{"formula": "reaction of ScCl3 with HCOOH to form Sc(HCOO)Cl2 and HCl in the gas phase", "xc": "CCSD(T)//ωB97X-D3(BJ)", "remark": "the same calculation in ωB97M-V missed its lab check on transition metals' reaction enthalpies", "ΔH_rxn at 298 K [kJ mol⁻¹]": -66.6}
{"formula": "Ga diffusion in the Σ9 symmetric tilt grain boundary of fcc Al with (221) boundary plane and [1-10] tilt axis", "xc": "r2SCAN meta-GGA", "remark": "this method missed its lab check", "E_m of the substitutional Ga–Al vacancy pair along [1-10] [eV]": 0.40, "E_m of the substitutional Ga–Al vacancy pair along [11-4] [eV]": 0.48, "gallium interstitial or interstitialcy migration barrier in the [1-10] direction [eV]": 0.45, "gallium interstitial or interstitialcy migration barrier in the [11-4] direction [eV]": 0.78}
{"formula": "the reaction CH2N(CH2)CHC* → CH2N(CH)CHC* + H* on Ni-terminated δ-Ni2Si(100) (axes b < a < c)", "xc": "RPBE//rev-vdW-DF2", "transition-state energy relative to the adsorbed reactant [eV]": 0.98}
{"formula": "a free-standing (101) film of 4 cation layers cut from polar orthorhombic (Pca21) HfO2", "case": "polar axis c, 1×2 cell, with 1 × (O²⁻ added on the positive face and O²⁻ taken off on the negative face) per 73 Å² cell", "xc": "one-shot HSE06 on r²SCAN+rVV10 orbitals and geometries", "remark": "not checked against measurements; it may have no barrier to the lower form; only metastable; the k-mesh can miss a band edge", "ionisation potential at the positive polar surface [eV]": 6.93, "VBM depth below the vacuum level of the negative polar face [eV]": 6.95, "electron affinity (EA) on the face with positive polarisation charge [eV]": 2.52, "E_vac − E_CBM at the negative polar face [eV]": 2.54, "calculated electronic band gap (counting any surface states) [eV]": 4.41}
{"formula": "the gas-phase dissociative electron attachment e⁻ + EtCp → C7H8 (SMILES CCC1=CC=C[C]1) + H⁻", "case": "parent molecule: ethylcyclopentadienyl radical", "xc": "ωB97M-V//ωB97X-D3(BJ)", "remark": "not checked against measurements", "0 K thermochemical threshold energy [eV]": 4.14}
{"formula": "p(2×1)-O/Mo(110) (0.5 ML, threefold hollow)", "case": "C atom (bonded to 3 C and Ru; one of 2 alike) of intact adsorbed tricarbonyl(2,3-dimethylbutadiene)ruthenium, adsorbate coverage of 0.89 per nm²", "xc": "PBEsol ΔSCF on r²SCAN+rVV10 geometries", "remark": "not checked against measurements; at best metastable, as a reacted form is lower", "core-level C 1s binding-energy shift (relative to C bonded to 3 C and Ru in gaseous Ru(dmbd)(CO)3, after adding the adsorbate-free surface's work function) [eV]": -1.18}
{"formula": "c-CCHCHCHCH on IrAl(110) with mixed Al/Ir termination", "xc": "rev-vdW-DF2", "remark": "this method missed its lab check", "formation energy referenced to gas-phase CH4 and H2 [eV]": 5.72}
{"formula": "Ruddlesden-Popper Ca2HfO4", "case": "(001) film at -2% biaxial strain, space group Pbca, the ideal Ruddlesden-Popper cell's axes a ≤ b, single domain at 0 K and fixed strain", "xc": "DFT-LDA", "remark": "not checked against measurements", "mean static dielectric constant ε_0": 18.5, "static dielectric constant ε_s normal to the film plane": 15.3, "total (electronic + ionic) dielectric constant along a": 20.1, "static dielectric constant along b": 20.1, "static dielectric constant along c": 15.3}